[r2SCAN+rVV10] orthorhombic LiSn3Te4 (space group Cmmm): net magnetization = 0.00 μB/atom
[r2SCANh] monoclinic TlLu7Ta8O32 (space group C2): net magnetization = 0.00 μB/atom
[DFT (r2SCAN)] monoclinic Li6Er(BO3)3 (space group P2_1/c) (remark: 4f moments left out): net magnetization = 0.00 μB/atom
[DFT (r2SCAN)] cubic Y4CO3 (space group Pm-3m): net magnetization = 0.00 μB/atom
[DFT (r2SCAN)] hexagonal YZrGa (space group P6_3/mmc): net magnetization = 0.58 μB/atom
[r2SCAN+rVV10] hexagonal Cu7As (space group P-6m2): net magnetization = 0.00 μB/atom
[hybrid DFT (HSE06)] monoclinic Na(O2)2 (space group P2/m): net magnetization = 0.00 μB/atom
[DFT (r2SCAN)] cubic CoSi26C27 (space group F-43m): net magnetization = 0.09 μB/atom
[hybrid DFT (HSE06)] triclinic Ba7CaGe8O24 (space group P1): net magnetization = 0.00 μB/atom
[DFT (r2SCAN)] Mg2Ti7O15 (space group P21/m): net magnetization = 0.08 μB/atom
[DFT (r2SCAN)] orthorhombic Ca3Ag3Ga8 (space group Immm): net magnetization = 0.00 μB/atom
[HSE06+D3] trigonal GeSb4Te6S (space group P-3m1): net magnetization = 0.00 μB/atom
[r2SCAN+rVV10] HgReO4 (space group P21/c): net magnetization = 0.00 μB/atom
[DFT (r2SCAN)] hexagonal Zr2Te (space group P6_3/mmc): net magnetization = 0.00 μB/atom
[DFT (r2SCAN)] Cs2PtC2H2 (space group C2/m): net magnetization = 0.00 μB/atom
[r2SCAN+U] triclinic Lu24Cu23SbO72 (space group P-1) (remark: the magnetic order is undecided): net magnetization = 0.02 μB/atom
[DFT (r2SCAN)] hexagonal InTaSe2 (space group P-6m2): net magnetization = 0.00 μB/atom
[DFT (r2SCAN)] tetragonal TiNi2Rh (space group P4/mmm): net magnetization = 0.18 μB/atom
[DFT (r2SCAN)] NbMo4 (space group I4/mmm): net magnetization = 0.00 μB/atom
[DFT (r2SCAN)] triclinic La17MnSn6O36 (space group P1) (remark: the magnetic order is undecided): net magnetization = 0.07 μB/atom
[DFT (r2SCAN)] orthorhombic CaZr2N3 (space group Pnma): net magnetization = 0.00 μB/atom
[DFT (r2SCAN)] V12CuGe3 (space group Pmmm): net magnetization = 0.00 μB/atom
[DFT (r2SCAN)] hexagonal Cs2ZrGe3O9 (space group P6_3/m): net magnetization = 0.00 μB/atom
[DFT (r2SCAN)] monoclinic SbAsSe3 (space group P2_1/c): net magnetization = 0.00 μB/atom
[r2SCAN+rVV10] BaPtIn6 (space group P4/mmm): net magnetization = 0.00 μB/atom
[r2SCAN+rVV10] rhombohedral KYSe2 (space group R-3m): net magnetization = 0.00 μB/atom
[r2SCAN+rVV10] tetragonal AgCuCdSiTe4 (space group I-4): net magnetization = 0.00 μB/atom
[DFT (r2SCAN)] monoclinic Ag2IrO4 (space group C2/m) (remark: the magnetic order is undecided): net magnetization = 0.12 μB/atom
[DFT-PBEsol] alpha-Ta2C (space group P-3m1): net magnetization = 0.00 μB/atom
[DFT (r2SCAN)] monoclinic ScNb4C4 (space group C2/m): net magnetization = 0.00 μB/atom
[DFT (r2SCAN)] tetragonal AgCd2GaS4 (space group I-42m): net magnetization = 0.00 μB/atom
[DFT (r2SCAN)] orthorhombic Mn2FeSn3 (space group Cmmm): net magnetization = 0.00 μB/atom